Computed values

* Hg6S2SeTe3 (#8): Stillinger-Weber (force field) bulk elastic modulus 50 GPa
* L12 PtPd3 (Pm-3m): DFT-PBEsol bulk elastic modulus 240 GPa
* zinc-blende GaSb, same cell size and shape as GaBi: PET-OMat-S (machine-learned potential) bulk elastic modulus 24 GPa; vs lab value: unstrained GaSb (zincblende, F-43m): bulk modulus = 56 GPa
* fcc Au: PET-MAD-S 1.6 (machine-learned potential) bulk elastic modulus 118 GPa; vs lab value: bulk modulus = 173 GPa (fcc)
* HfWB (#156), same cell size and shape as HfWC: DFT-PBEsol bulk elastic modulus 243 GPa
* Ti2Zn (I4/mmm), on the lattice of Hf2Zn: DFT-PBE bulk elastic modulus 42 GPa
* zinc-blende SnGe: GFN1-xTB (tight binding) bulk elastic modulus 65 GPa
* CaAgAs (#194): DFT-PBEsol bulk elastic modulus 61 GPa